Simulation summary

compound & system & theory & remark & maximum energy along the proposed reaction path, relative to the gas-phase reactant [eV] \\
\hline
O2* splitting into 2 O* on Ir(211) precovered with 1.6 MeCp per nm² & 1.82 nm² cell & r2SCAN+rVV10//rev-vdW-DF2 & the same calculation in rev-vdW-DF2 missed its lab check on clean surfaces' barriers; any barrier to entering the layer is left out; no saddle was found on the path & -2.61 \\
the reaction N2O* → N2* + O* on Mo(110) precovered with 4.5 N(CH3)2 per nm² & 1.12 nm² cell & RPBE//rev-vdW-DF2 & the barrier may be far too high, as the path may not begin at the reactant's lowest pose; the barrier may be far too high, as the top wasn't joined to the reactant; any barrier to entering the layer is left out; no saddle, as the path falls straight to the products & -0.47 \\
dissociation of adsorbed AlH(CH3)2 into adsorbed Al(CH3)2 and H on Al/Co-terminated CoAl(110) at a preadsorbed Co coverage of 17.6 nm⁻² & 0.91 nm² cell & r2SCAN+rVV10//rev-vdW-DF2 & the same calculation in rev-vdW-DF2 missed its lab check on clean surfaces' barriers; the energy of spin polarization is rev-vdW-DF2's; no saddle, as the path falls straight to the products; the slab's lower magnetic state isn't used; a reactant or product has no intact minimum; further bonds break past the saddle & -2.47 \\
AlH2(CH3)* → AlH2* + CH3* on Al/Ru-terminated RuAl(110) & - & r2SCAN+rVV10//rev-vdW-DF2 & the same calculation in rev-vdW-DF2 missed its lab check; the barrier may be far too high, as the path may not begin at the reactant's lowest pose; no saddle, as the path falls straight to the products; the slab's lower magnetic state isn't used & -3.10 \\